Computed values

transition-state theory on optB88-vdW//r2SCAN+rVV10 (no better than guessing on published processes) predicts that the initial uptake of HfCl4 after the inhibitor (dimethylamino)trimethylsilane (100 Pa; a full layer wherever it stays) on Co(0001), with a full layer of H in fcc hollows versus amorphous SiO2 with 4.1 OH per nm² (precursor at 10 Pa) (remark: r2SCAN+rVV10 missed its lab check on sticking probabilities; first steps on ideal surfaces, not a film's selectivity; one patch of a glass that a learned potential made; the limits are for a further step that takes 1 s or no time; the slab has a lower form; this approach missed its lab check on selectivity; uptake on H-covered Co may be too high; uptake on SiO2 may be too high) has a lower limit of log10 of the uptake rate on H-covered Co over that on SiO2 (150 °C) of -10.3, a lower limit of log10 of the uptake rate on H-covered Co over that on SiO2 (250 °C) of -10.6, a upper limit of log10 of the uptake rate on H-covered Co over that on SiO2 (150 °C) of 1.5 and a upper limit of log10 of the uptake rate on H-covered Co over that on SiO2 (250 °C) of 1.3.